* reactant complex of the gas-phase protolysis SiCl(CH3)2(N(CH3)2) + HCl → SiCl2(CH3)(N(CH3)2) + CH4, singlet: PBE0-D3(BJ)//ωB97X-D3(BJ) (remark: not checked against measurements) enthalpy at 298 K relative to the separated reactants -45.5 kJ/mol
* the product complex of the gas-phase silylation HfI4 + SiH2Cl2 → Hf(SiHCl2)I3 + HI, singlet: PW6B95-D3(BJ)//ωB97X-D3(BJ) (remark: not checked against measurements) enthalpy at 298 K relative to the separated reactants 135.6 kJ/mol
* the product complex of the gas-phase abstraction Hf(CH3O)4 + NH2 → Hf(CH3O)3(HCHO) + NH3, doublet: ωB97M-V//ωB97X-D3(BJ) (remark: not checked against measurements) enthalpy at 298 K relative to the separated reactants -123.8 kJ/mol
* intermediate of the gas-phase reaction Zr(N(CH3)2)4 + Si(NH2)4 → Zr(N(CH3)2)3(NH2) + Si(NH2)3(N(CH3)2), singlet, with both the old and the new bonds; second reactant: a molecular model of an amino group; surface modeled: silicon nitride: r²SCAN-D4//ωB97X-D3(BJ) (remark: not checked against measurements) enthalpy at 298 K relative to the separated reactants -56.1 kJ/mol
* association complex formed by ScHBr2 and AlH3 in the gas phase before they exchange ligands to yield ScH2Br and AlH2Br, singlet: ωB97M-V//ωB97X-D3(BJ) (remark: not checked against measurements) enthalpy at 298 K relative to the separated reactants -175.9 kJ/mol
* product complex of the gas-phase protolysis TaCp(CO)4 + HCl → TaCl(CO)4 + CpH, singlet: ωB97M-V//ωB97X-D3(BJ) (remark: not checked against measurements) enthalpy at 298 K relative to the separated reactants 1.7 kJ/mol
* association complex formed by Si(OCH3)4 and Zn(C2H5)2 in the gas phase before they exchange ligands to yield Si(CH2CH3)(OCH3)3 and Zn(C2H5)(CH3O), singlet: PW6B95-D3(BJ)//ωB97X-D3(BJ) (remark: not checked against measurements) enthalpy at 298 K relative to the separated reactants -32.5 kJ/mol
* pre-reactive complex for the protonolysis reaction Sc(OH)2Br + H2O → Sc(OH)3 + HBr in the gas phase, singlet: PBE0-D3(BJ)//ωB97X-D3(BJ) (remark: not checked against measurements) enthalpy at 298 K relative to the separated reactants -98.8 kJ/mol
* MoF5···SiH3N(CH3)2 reactant complex on the gas-phase ligand-exchange pathway to Mo(N(CH3)2)F4 + SiH3F, doublet: PW6B95-D3(BJ)//ωB97X-D3(BJ) (remark: not checked against measurements) enthalpy at 298 K relative to the separated reactants -123.8 kJ/mol
* the product complex of the gas-phase silylation V(N(CH3)2)4 + SiH4 → V(N(CH3)2)3(SiH3) + HN(CH3)2, doublet: ωB97M-V//ωB97X-D3(BJ) (remark: not checked against measurements) enthalpy at 298 K relative to the separated reactants 49.0 kJ/mol
* association complex formed by HfH2I2 and BH3 in the gas phase before they exchange ligands to yield HfH3I and BH2I, singlet: ωB97M-V//ωB97X-D3(BJ) (remark: not checked against measurements) enthalpy at 298 K relative to the separated reactants -228.2 kJ/mol
* exit-channel complex of the gas-phase Hf(CH3)3F + Al(CH3)3 → Hf(CH3)4 + Al(CH3)2F ligand exchange, singlet: r²SCAN-D4//ωB97X-D3(BJ) (remark: not checked against measurements) enthalpy at 298 K relative to the separated reactants -79.7 kJ/mol
* exit-channel complex of the gas-phase NbCl5 + Ga(CH3)3 → Nb(CH3)Cl4 + Ga(CH3)2Cl ligand exchange, singlet: r²SCAN-D4//ωB97X-D3(BJ) (remark: not checked against measurements) enthalpy at 298 K relative to the separated reactants -80.1 kJ/mol
* the product complex of the gas-phase ligand exchange ScBr3 + TiCl4 → ScBr2Cl + TiBrCl3, singlet: r²SCAN-D4//ωB97X-D3(BJ) (remark: not checked against measurements) enthalpy at 298 K relative to the separated reactants -75.3 kJ/mol
* the reactant complex of the gas-phase ligand exchange Pt(CH3)2(cod) + Al(C2H5)3 → Pt(C2H5)(CH3)(cod) + Al(C2H5)2(CH3), singlet; cod: 1,5-cyclooctadiene: PW6B95-D3(BJ)//ωB97X-D3(BJ) (remark: not checked against measurements) enthalpy at 298 K relative to the separated reactants -60.8 kJ/mol
* pre-reaction complex of the gas-phase protolysis ZrF4 + (CH3)3CNH2 → Zr((CH3)3CNH)F3 + HF, singlet: PBE0-D3(BJ)//ωB97X-D3(BJ) (remark: not checked against measurements) enthalpy at 298 K relative to the separated reactants -101.4 kJ/mol
* association complex formed by SiH3OCH3 and AlH3 in the gas phase before they exchange ligands to yield SiH4 and AlH2(CH3O), singlet: PW6B95-D3(BJ)//ωB97X-D3(BJ) (remark: not checked against measurements) enthalpy at 298 K relative to the separated reactants -88.1 kJ/mol
* the product complex of the gas-phase abstraction Ru(cod)(CO)3 + O → Ru(cyclo[CH2CH2CHCHCH2CHCHCH])(CO)3 + OH, triplet; cod: 1,5-cyclooctadiene: ωB97M-V//ωB97X-D3(BJ) (remark: not checked against measurements) enthalpy at 298 K relative to the separated reactants -201.3 kJ/mol
* reactant complex of the gas-phase protolysis W((CH3)3CN)2(N(CH3)2)2 + CH3OH → W((CH3)3CN)2(N(CH3)2)(CH3O) + HN(CH3)2, singlet: PW6B95-D3(BJ)//ωB97X-D3(BJ) (remark: not checked against measurements) enthalpy at 298 K relative to the separated reactants -26.0 kJ/mol
* reactant complex of the gas-phase abstraction Ru(CH2CHCHCH2)(PhEt) + Br → Ru(cyclo[C(CHCH3)CHCHCHCHCH])(CH2CHCHCH2) + HBr, doublet; PhEt: ethylbenzene: PBE0-D3(BJ)//ωB97X-D3(BJ) (remark: not checked against measurements) enthalpy at 298 K relative to the separated reactants -124.5 kJ/mol
* reactant complex of the gas-phase abstraction Rh(EtCp)(CO)2 + CH3 → Rh(cyclo[C(CH2CH2)CHCHCHCH])(CO)2 + CH4, doublet: PBE0-D3(BJ)//ωB97X-D3(BJ) (remark: not checked against measurements) enthalpy at 298 K relative to the separated reactants -4.0 kJ/mol
* the reactant complex of the gas-phase protolysis ScCp3 + CH3OH → Sc(CH3O)Cp2 + CpH, singlet: PBE0-D3(BJ)//ωB97X-D3(BJ) (remark: not checked against measurements) enthalpy at 298 K relative to the separated reactants -60.0 kJ/mol
* exit-channel complex of the gas-phase WO(CH3)3Cl + Al(CH3)3 → WO(CH3)4 + Al(CH3)2Cl ligand exchange, singlet: r²SCAN-D4//ωB97X-D3(BJ) (ωB97X-V for some structures) (remark: not checked against measurements) enthalpy at 298 K relative to the separated reactants -130.2 kJ/mol
* reactant complex of the gas-phase protolysis Ni(Me-amd)2 + N2H4 → Ni(Me-amd)(NH2NH) + HMe-amd, singlet; HMe-amd: N,N'-dimethylacetamidine, Me-amd: N,N'-dimethylacetamidinate: PW6B95-D3(BJ)//ωB97X-D3(BJ) (remark: not checked against measurements) enthalpy at 298 K relative to the separated reactants -29.5 kJ/mol
* association complex formed by Ta(CH3)3Cl2 and GeH4 in the gas phase before they exchange ligands to yield TaH(CH3)2Cl2 and GeH3CH3, singlet: ωB97M-V//ωB97X-D3(BJ) (remark: not checked against measurements) enthalpy at 298 K relative to the separated reactants -6.3 kJ/mol
* intermediate minimum on the potential energy surface for the gas-phase ligand exchange SnCl2 + Ga(CH3)3 → Sn(CH3)Cl + Ga(CH3)2Cl, singlet, with both the old and the new bonds: PW6B95-D3(BJ)//ωB97X-D3(BJ) (remark: not checked against measurements) enthalpy at 298 K relative to the separated reactants -50.9 kJ/mol
* the reactant complex of the gas-phase ligand exchange SnH2(CH3)2 + AlH3 → SnH3(CH3) + AlH2(CH3), singlet: PW6B95-D3(BJ)//ωB97X-D3(BJ) (remark: not checked against measurements) enthalpy at 298 K relative to the separated reactants -47.3 kJ/mol
* intermediate minimum on the potential energy surface for the gas-phase ligand exchange TaI5 + BCl3 → TaClI4 + BCl2I, singlet, with both the old and the new bonds: PW6B95-D3(BJ)//ωB97X-D3(BJ) (remark: not checked against measurements) enthalpy at 298 K relative to the separated reactants -1.2 kJ/mol
* product complex of the gas-phase ligand exchange Al(CH3CH(CH3)O)(CH3)2 + SiCl(CH3)3 → Al(CH3)2Cl + Si(CH3)3(OCH(CH3)2), singlet: PBE0-D3(BJ)//ωB97X-D3(BJ) (remark: not checked against measurements) enthalpy at 298 K relative to the separated reactants -112.6 kJ/mol
* an intermediate of the gas-phase ligand exchange WH3F3 + AlH3 → WH4F2 + AlH2F, singlet, with both the old and the new bonds: PW6B95-D3(BJ)//ωB97X-D3(BJ) (remark: not checked against measurements) enthalpy at 298 K relative to the separated reactants -170.9 kJ/mol
* pre-reaction complex of the gas-phase protonolysis WOF4 + (CH3)2NNH2 → WO(CH3N(CH3)NH)F3 + HF, singlet: ωB97M-V//ωB97X-D3(BJ) (remark: not checked against measurements) enthalpy at 298 K relative to the separated reactants -110.4 kJ/mol
* reactant complex of the gas-phase reaction Ru(C2H5)Cp(CO)2 + Si(OH)(OSiH3)3 → Ru(C2H5)(OH)(CO)2 + Si(OSiH3)3(cyclo[CHCHCHCHCH]), singlet; second reactant: a molecular model of a lone silanol; surface modeled: silica: ωB97M-V//ωB97X-D3(BJ) (remark: not checked against measurements) enthalpy at 298 K relative to the separated reactants -34.5 kJ/mol